First-principles data

Ag2ClI (#156), +0.5% uniaxial strain along [11-20] by r²SCAN => volume 31 Å³/atom
calcium tin telluride CaSnTe2 (#123) by HSE => volume 32 Å³/atom